{"compound": "tetragonal TiLi2GeO5", "space_group": "P4/nmm", "method": "HSE06", "calculated smallest direct gap [eV]": 5.84}
{"compound": "cubic Ga6InCu4Ni4Nb", "space_group": "P-43m", "method": "r2SCAN+rVV10", "elastic shear modulus [GPa]": 40, "Young's modulus [GPa]": 110}